Calculated properties

| formula | system | functional | remark | E<sub>seg</sub> at the most stable site vs. the same site type in bulk NiAl (negative if bound) [eV] |
|---|---|---|---|---|
| P-for-Ni substitution at the Σ7 [-111] (321) symmetrical tilt GB of NiAl (CsCl prototype) | 1.09 solute atoms per nm² | r²SCAN | not checked against measurements | -1.65 |